First-principles data

hexagonal MoSi2(10-11), Si termination, with H in a subsurface interstitial site, 1.4 H atoms/nm², most stable site 2.15 to 4.3 Å deep by rev-vdW-DF2 (remark: this method missed its lab check on pure metals) -> absorption energy of H relative to ½ H2(g) (negative = exothermic) 0.98 eV, relative energy (on-surface hydrogen taken as zero) 1.42 eV
interstitial chlorine in the subsurface region of stepped Ru(10-15), 1.0 Cl atoms/nm², most stable site 2.15 to 4.3 Å deep by BEEF-vdW on rescaled rev-vdW-DF2 geometries (remark: the same calculation in rev-vdW-DF2 missed its lab check on pure metals; metastable, as a structure with a displaced host atom lies over 1 eV lower) -> solution energy E_sol of Cl relative to HCl(g) − ½ H2(g) (E_sol < 0 exothermic) 7.00 eV, relative energy (on-surface chlorine taken as zero) 8.82 eV
C at a subsurface interstitial site of Ti(0001), 1.9 C atoms/nm², most stable site up to 2.15 Å deep by BEEF-vdW on rescaled rev-vdW-DF2 geometries (remark: the same calculation in rev-vdW-DF2 missed its lab check on pure metals; magnetic, but relaxed without spin) -> absorption energy (C referenced to gas-phase CH4 − 2 H2, negative = exothermic) -0.12 eV, relative energy (on-surface carbon taken as zero) -0.69 eV
subsurface interstitial B under the stepped Ir(211) surface, 1.4 B atoms/nm², most stable site up to 2.15 Å deep by RPBE on rescaled rev-vdW-DF2 geometries (remark: the same calculation in rev-vdW-DF2 missed its lab check on pure metals) -> E_abs(B) vs. BH3(g) − 3/2 H2(g) (exothermic if < 0) -0.82 eV, relative energy (on-surface boron taken as zero) 1.07 eV
subsurface interstitial Si under the ferromagnetic Ni(100) surface, 1.8 Si atoms/nm², most stable site 2.15 to 4.3 Å deep by RPBE on rescaled rev-vdW-DF2 geometries (remark: the same calculation in rev-vdW-DF2 missed its lab check on pure metals; metastable, as a structure with a displaced host atom lies over 1 eV lower) -> absorption energy (Si taken from solid Si, negative if exothermic) 1.72 eV, relative energy (on-surface silicon taken as zero) 2.83 eV
Si-terminated RhSi(011) (MnP type) with subsurface interstitial C, axes b < a < c, 1.3 C atoms/nm², most stable site up to 2.15 Å deep by RPBE on rescaled rev-vdW-DF2 geometries (remark: the same calculation in rev-vdW-DF2 missed its lab check on pure metals) -> absorption energy (C referenced to gas-phase CH4 − 2 H2, negative = exothermic) 4.21 eV, relative energy (on-surface carbon taken as zero) 1.08 eV
interstitial S beneath the Ni-terminated (100) surface of δ-Ni2Si, axes b < a < c, 1.9 S atoms/nm², most stable site 2.15 to 4.3 Å deep by rev-vdW-DF2 (remark: this method missed its lab check on pure metals; the clean slab may be magnetic; a host atom moved far off its site; metastable, as a structure with a displaced host atom lies over 1 eV lower) -> absorption energy (μ_S = E(H2S) − E(H2), gas-phase references, exothermic negative) 3.73 eV
carbon interstitial in the subsurface region of θ-CuAl2(001) (Al-terminated), 1.4 C atoms/nm², most stable site 2.15 to 5 Å deep by r2SCAN+rVV10 on rescaled rev-vdW-DF2 geometries (remark: the same calculation in rev-vdW-DF2 missed its lab check on pure metals) -> absorption energy (C referenced to gas-phase CH4 − 2 H2, negative = exothermic) 2.69 eV, relative energy (on-surface carbon taken as zero) 0.50 eV
subsurface P_i in ScSi(010) (Sc termination), axes c < a < b, 1.7 P atoms/nm², most stable site 2.15 to 4.3 Å deep by RPBE on rescaled rev-vdW-DF2 geometries (remark: the same calculation in rev-vdW-DF2 missed its lab check on pure metals) -> E_abs(P) vs. PH3(g) − 3/2 H2(g) (exothermic if < 0) 1.37 eV, relative energy (on-surface phosphorus taken as zero) 2.96 eV
subsurface B_i in NbSi2(10-12) (Si termination), 1.0 B atoms/nm², most stable site 2.15 to 4.3 Å deep by rev-vdW-DF2 (remark: this method missed its lab check on pure metals) -> E_abs(B) vs. BH3(g) − 3/2 H2(g) (exothermic if < 0) -0.74 eV, relative energy (on-surface boron taken as zero) 0.44 eV
subsurface interstitial B under the Co/Si-terminated CoSi2(110) surface, 1.2 B atoms/nm², most stable site 2.15 to 4.3 Å deep by RPBE on rescaled rev-vdW-DF2 geometries (remark: the same calculation in rev-vdW-DF2 missed its lab check on pure metals) -> E_abs(B) vs. BH3(g) − 3/2 H2(g) (exothermic if < 0) 0.75 eV, relative energy (on-surface boron taken as zero) 0.77 eV
Cl in a subsurface interstitial site below the Al-terminated (110) face of TiAl in the γ phase, indices of the four-atom cell, 1.5 Cl atoms/nm², most stable site 2.15 to 5 Å deep by r2SCAN+rVV10 on rescaled rev-vdW-DF2 geometries (remark: the same calculation in rev-vdW-DF2 missed its lab check on pure metals; the slab may have a lower magnetic state; metastable, as a structure with a displaced host atom lies lower) -> solution energy E_sol of Cl relative to HCl(g) − ½ H2(g) (E_sol < 0 exothermic) 3.21 eV, relative energy (on-surface chlorine taken as zero) 4.59 eV
subsurface interstitial P under the TiN(100) surface, 1.4 P atoms/nm², most stable site 2.15 to 4.3 Å deep by rev-vdW-DF2 (remark: this method missed its lab check on pure metals; metastable, as a structure with a displaced host atom lies over 1 eV lower) -> E_abs(P) vs. PH3(g) − 3/2 H2(g) (exothermic if < 0) 8.65 eV, relative energy (on-surface phosphorus taken as zero) 8.89 eV
Ru/Si-terminated CsCl-type RuSi(110) slab with F in a subsurface interstitial position, 1.4 F atoms/nm², most stable site up to 2.15 Å deep by RPBE on rescaled rev-vdW-DF2 geometries (remark: the same calculation in rev-vdW-DF2 missed its lab check on pure metals; a host atom moved far off its site; metastable, as a structure with a displaced host atom lies lower) -> solution energy E_sol of F relative to HF(g) − ½ H2(g) (E_sol < 0 exothermic) 4.61 eV, relative energy (on-surface fluorine taken as zero) 5.33 eV
subsurface interstitial Cl under the Al/Co-terminated CoAl(110) surface, 1.5 Cl atoms/nm², most stable site 2.15 to 4.3 Å deep by rev-vdW-DF2 (remark: this method missed its lab check on pure metals; magnetic, but relaxed without spin) -> solution energy E_sol of Cl relative to HCl(g) − ½ H2(g) (E_sol < 0 exothermic) 6.72 eV, relative energy (on-surface chlorine taken as zero) 8.25 eV
subsurface interstitial P under the Si-terminated tetragonal WSi2(112) surface, 1.2 P atoms/nm², most stable site up to 2.15 Å deep by RPBE on rescaled rev-vdW-DF2 geometries (remark: the same calculation in rev-vdW-DF2 missed its lab check on pure metals; a host atom moved far off its site; metastable, as a structure with a displaced host atom lies over 1 eV lower) -> E_abs(P) vs. PH3(g) − 3/2 H2(g) (exothermic if < 0) 3.80 eV, relative energy (on-surface phosphorus taken as zero) 4.54 eV